PBEsol ΔSCF on r2SCAN+rVV10 geometries gives a Sn atom (in C5H15N2O3Sn; bonded to O and 2 N, and to O of the surface) of the adsorbed product of the step O-SnMe(NMe2)2* + O3 → O-Sn(NMe2)2(OOOMe)* (earlier: SnMe(NMe2)3 binds at O-H and loses NMe2 as HNMe2) on α-cristobalite SiO2(101) with 4.9 single silanols per nm² (coverage 0.61 per nm²) (remark: its lab check passed, but had no case like this; its calibration, in a metal, may not carry over; the product may have lower forms) a binding energy Eb of the tin 3d5/2 level with respect to the vacuum level of the surface without adsorbates (calibrated to one measured line) of 492.77 eV.
PBEsol ΔSCF on r2SCAN+rVV10 geometries predicts that a Sn atom (in C6H18N3Sn; bonded to 3 N, and to 2 Cu of the surface) of reacted Sn(NMe2)4 (split into C6H18N3Sn (on Cu) and C2H6N (on Cu)) on adsorbate-free Cu (100) facet (adsorbate coverage of 0.99 per nm²) (remark: its lab check passed, but had no case like this; its calibration, in a metal, may not carry over; other products may be lower) has an EB(Sn 3d5/2) (EF = 0, calibrated to one experimental line) of 485.32 eV.
r2SCAN ΔSCF on r2SCAN+rVV10 geometries gives a Sn atom (in C2H7OSn; bonded to O and 2 C, and to O of the surface) of the adsorbed product of the step O-SnMe3* + H2O → O-SnMe2(OH)* + CH4 (earlier: SnMe4 binds at O-H and loses Me as CH4) on amorphous InGaZnO₄ surface with OH at an areal density of 6.9 nm⁻² (adsorbate coverage of 0.86 per nm²) (remark: its lab check passed, but had no case like this; one small patch, and a learned potential made the glass; the surface is metastable, as it has a lower form; its calibration, in a metal, may not carry over; the product may have lower forms) a binding energy Eb of the tin 3d5/2 level with respect to the vacuum level of the surface without adsorbates (calibrated to one measured line) of 491.83 eV.
RPBE ΔSCF on r2SCAN+rVV10 geometries gives a Sn atom (in C6H18N3Sn; bonded to 3 N, and to Ni of the surface) of reacted Sn(NMe2)4 (split into C6H18N3Sn (on Ni and Si) and C2H6N (on Si)) on clean NiSi(010) (Pnma setting, b the shortest axis) (adsorbate coverage of 0.44 per nm²) (remark: its lab check passed, but had no case like this; the thin slab distorts; the surface is metastable, as it has a lower form; its calibration, in a metal, may not carry over; other products may be lower) an EB(Sn 3d5/2) (EF = 0, calibrated to one experimental line) of 486.01 eV.